Simulation summary

Tl3La2HoSe6 [C2/m]
functional: HSE06
remark: 4f levels left out
computed Eg (direct): 2.30 eV
computed Eg^SOC: 1.80 eV
computed minimum direct band gap with spin-orbit coupling: 2.26 eV

MgNiO2 [R-3m]
functional: HSE06
computed Eg (direct): 5.22 eV